First-principles data

tetragonal Ga6PdY in P4/mmm
functional: r2SCAN meta-GGA
net magnetization: 0.00 Bohr magnetons per atom

orthorhombic Re2CaN4 in Pnnm
functional: r2SCAN meta-GGA
net magnetization: 0.00 Bohr magnetons per atom

rhombohedral YIrB2O6 in R-3
functional: HSE06 hybrid DFT
net magnetization: 0.00 Bohr magnetons per atom

K2NiF6 in P63mc
functional: r2SCAN meta-GGA
net magnetization: 0.00 Bohr magnetons per atom

orthorhombic GaSb in Pbam
functional: r2SCAN+rVV10
net magnetization: 0.00 Bohr magnetons per atom

monoclinic W2Ta3B5 in C2/c
functional: r2SCAN meta-GGA
net magnetization: 0.00 Bohr magnetons per atom

Bi5V3O15 in P1
functional: r2SCAN+U
net magnetization: 0.00 Bohr magnetons per atom

Si3As4O12 in R3c
functional: r2SCAN+rVV10
net magnetization: 0.00 Bohr magnetons per atom

Na3P in P213
functional: r2SCAN meta-GGA
net magnetization: 0.00 Bohr magnetons per atom

Ta2W3GeSi9 in I4mm
functional: r2SCAN+rVV10
net magnetization: 0.00 Bohr magnetons per atom

trigonal TiBiSbO6 in P312
functional: r2SCAN+rVV10
net magnetization: 0.00 Bohr magnetons per atom

HgTe2 in P-421m
functional: r2SCAN+rVV10
net magnetization: 0.00 Bohr magnetons per atom

cubic Ni3K4Si12P8 in Pm-3n
functional: r2SCAN meta-GGA
net magnetization: 0.00 Bohr magnetons per atom

GeSiP2H2 in Cm
functional: r2SCAN meta-GGA
net magnetization: 0.00 Bohr magnetons per atom

trigonal Al3TiHf4C7 in P3m1
functional: r2SCAN meta-GGA
net magnetization: 0.00 Bohr magnetons per atom

tetragonal InAuMg2 in P4/mmm
functional: r2SCAN meta-GGA
net magnetization: 0.00 Bohr magnetons per atom